Relaxed structures from a DFT study of interstitial H in amorphous In-Al-Zn oxide (In:Al:Zn = 3:1:2)

They can include metastable forms and reference structures, such as a clean host or a free molecule. Learned potentials proposed many of the starting structures, and made any amorphous part.

A periodic cell (Al11HIn33O88Zn22, charge -1), relaxed in HSE06:
155
Lattice="12.4054 0 0 0 12.4054 0 0 0 12.4054" pbc="T T T"
Zn 10.97 7.702 0.048
O 8.472 9.495 0.033
In 0.445 11.102 0.027
O 2.515 7.207 0.106
O 1.663 4.456 0.226
O 6.004 5.213 0.16
In 7.538 2.05 0.441
In 3.973 5.8 0.406
O 8.325 4.217 0.656
In 10.417 4.663 0.671
O 11.742 9.429 0.746
O 3.762 0.333 0.77
Zn 0.757 2.807 0.93
In 6.737 8.365 0.875
In 5.471 11.559 1.057
Zn 10.394 1.16 1.165
In 9.879 10.348 1.225
O 11.281 2.884 1.432
In 3.126 8.926 1.446
O 12.019 6.494 1.476
In 3.907 2.392 1.617
O 4.738 7.564 1.649
O 7.744 6.641 1.758
O 0.943 11.499 1.944
O 6.072 2.637 1.996
O 3.915 4.458 2.006
O 8.814 1.844 2.236
O 1.906 1.935 2.237
In 6.858 4.676 2.247
O 9.958 8.427 2.421
O 4.075 10.52 2.454
O 10.267 11.945 2.494
In 12.103 8.4 2.73
O 6.757 11.88 2.666
In 2.755 12.178 2.672
O 10.021 5.348 2.753
Al 9.119 6.925 2.823
O 1.729 8.521 2.859
O 6.624 8.954 2.958
Zn 12.092 5.483 3.186
Al 5.406 7.7 3.298
Zn 6.098 1.237 3.439
Zn 12.024 11.562 3.364
O 4.176 1.222 3.483
In 9.857 3.358 3.514
O 5.633 5.969 3.538
Al 4.124 5.065 3.611
In 8.815 0.383 3.84
Al 6.816 10.51 3.789
Zn 0.967 2.217 3.87
O 12.131 3.721 3.913
O 7.852 4.204 4.132
O 2.659 5.759 4.245
O 11.574 9.862 4.261
O 8.501 10.706 4.284
O 12.283 6.952 4.426
Zn 1.939 7.524 4.51
O 0.099 0.586 4.552
O 8.838 7.287 4.553
O 4.452 8.15 4.689
O 2.556 11.545 4.684
O 9.965 1.861 4.913
O 4.468 3.923 4.901
O 7.213 1.132 4.965
In 9.662 9.201 5.022
Zn 3.915 2.041 5.212
O 5.851 10.664 5.211
In 3.861 10.092 5.258
Zn 6.361 3.7 5.573
O 2.035 2.307 5.683
In 8.445 5.6 5.704
Zn 12.287 3.725 5.811
O 10.385 4.735 5.95
Zn 11.163 0.711 6.046
O 1.776 8.761 5.999
In 1.498 0.134 6.088
In 2.822 4.918 6.123
Zn 0.052 9.65 6.054
Zn 5.341 7.186 6.258
O 6.444 5.584 6.398
In 11.568 6.479 6.399
O 10.875 8.418 6.611
O 5.243 2.072 6.734
O 0.831 5.168 6.766
Zn 6.694 10.276 6.939
O 12.094 11.436 6.859
O 8.671 9.847 7.036
In 7.214 1.15 7.054
O 11.932 2.331 7.077
O 7.837 3.37 7.05
O 3.655 6.625 7.099
O 9.359 0.63 7.187
In 9.868 2.899 7.158
O 3.518 10.522 7.309
O 5.864 8.622 7.44
O 8.796 6.276 7.747
O 3.235 3.827 7.835
Zn 1.503 2.515 7.921
Zn 9.166 8.166 7.913
In 2.74 8.585 7.858
O 1.718 0.562 8.069
O 6.321 11.875 8.056
Al 4.515 2.676 8.211
In 9.741 11.256 8.187
In 7.12 5.173 8.438
Zn 4.248 11.941 8.396
O 11.578 6.535 8.592
Zn 0.813 5.526 8.824
In 3.956 5.662 9.016
In 0.441 11.558 9.01
O 10.174 3.55 9.116
O 5.592 3.786 9.085
O 1.219 9.389 9.087
O 4.01 1.371 9.229
O 5.79 6.594 9.237
O 2.209 6.824 9.24
Al 5.793 8.352 9.161
O 7.395 1.65 9.296
H 6.648 2.267 9.309
O 11.168 10.354 9.339
Zn 11.661 8.466 9.413
O 1.238 3.761 9.556
O 11.348 0.767 9.768
O 9.53 8.052 9.847
O 4.176 8.767 9.836
In 10.098 5.741 9.905
O 6.97 9.494 9.873
O 8.861 11.721 10.035
Zn 8.666 2.933 10.23
In 6.797 11.863 10.175
In 11.872 2.728 10.276
O 8.104 4.894 10.37
O 4.561 11.543 10.423
In 1.907 8.241 10.76
O 1.431 11.839 10.837
Al 10.086 0.237 10.874
O 3.646 4.849 10.882
Al 8.219 8.687 10.85
In 3.078 0.701 11.108
O 12.377 7.51 11.105
Al 4.24 9.977 11.114
Al 2.257 3.624 11.189
O 11.394 4.54 11.241
In 5.596 3.467 11.258
O 1.182 2.125 11.489
O 7.22 7.374 11.513
O 9.418 1.726 11.627
O 3.687 2.608 11.861
O 2.679 9.82 11.988
Al 7.792 5.753 12.06
O 9.613 6.371 12.05
O 6.806 0.125 12.171
O 10.833 11.934 12.319
Zn 0.797 6.106 12.401
O 5.407 9.759 12.403
